First-principles data

[r2SCAN+rVV10] As2 Te1 [P-3m1]: CIE L* = 88, redness (a*) = 0.00, CIELAB b* (+ yellow, − blue) = -4, metric chroma C*ab = 4
[r2SCAN+rVV10] Sb3 Tm5 [Pnma]: CIE L* = 68, redness (a*) = 2, CIELAB b* (+ yellow, − blue) = -1, metric chroma C*ab = 2
[r²SCAN] Ca1 Ga4 Sc2 [Immm]: CIE L* = 72, redness (a*) = 5, CIELAB b* (+ yellow, − blue) = 3, metric chroma C*ab = 5
[r²SCAN] Ca1 In1 Mg1 Pt1 [Amm2]: CIE L* = 75, redness (a*) = 7, CIELAB b* (+ yellow, − blue) = -2, metric chroma C*ab = 7
[r²SCAN] Al2 Ca1 Ga4 [Cmcm]: CIE L* = 85, redness (a*) = -3, CIELAB b* (+ yellow, − blue) = 3, metric chroma C*ab = 4
[r²SCAN] Sn1 Zr3 [Pmmn]: CIE L* = 78, redness (a*) = -1, CIELAB b* (+ yellow, − blue) = 2, metric chroma C*ab = 2
[r²SCAN] Co1 Ni4 Ta1 [F-43m]: CIE L* = 80, redness (a*) = 2, CIELAB b* (+ yellow, − blue) = 4, metric chroma C*ab = 5
[r²SCAN] Y2ScRhPd2Sn3 [Amm2]: CIE L* = 76, redness (a*) = -3, CIELAB b* (+ yellow, − blue) = 2, metric chroma C*ab = 3
[r²SCAN] Cu1 Rh1 Zr4 [P4/mmm]: CIE L* = 82, redness (a*) = -1, CIELAB b* (+ yellow, − blue) = 3, metric chroma C*ab = 3
[r²SCAN] Ba2 In1 Rh2 [C2/c]: CIE L* = 76, redness (a*) = 2, CIELAB b* (+ yellow, − blue) = 1, metric chroma C*ab = 2
[r2SCAN+rVV10] Bi1 Te3 Y4 [Cmmm]: CIE L* = 54, redness (a*) = -2, CIELAB b* (+ yellow, − blue) = -8, metric chroma C*ab = 8
[r²SCAN] Ga9 Sc2 Zr1 [P4/mmm]: CIE L* = 84, redness (a*) = -1, CIELAB b* (+ yellow, − blue) = -2, metric chroma C*ab = 2
[r²SCAN] ZrZnGa [P-6m2]: CIE L* = 75, redness (a*) = 1, CIELAB b* (+ yellow, − blue) = 5, metric chroma C*ab = 5
[r²SCAN] B1 Nd1 Pt2 [P6222]: CIE L* = 73, redness (a*) = 7, CIELAB b* (+ yellow, − blue) = 1, metric chroma C*ab = 7
[r²SCAN] As1 S4 Y5 [Immm]: CIE L* = 73, redness (a*) = 23, CIELAB b* (+ yellow, − blue) = 60, metric chroma C*ab = 64
[r²SCAN] La1 Os1 Si1 [P4/nmm]: CIE L* = 71, redness (a*) = 0.00, CIELAB b* (+ yellow, − blue) = 1, metric chroma C*ab = 1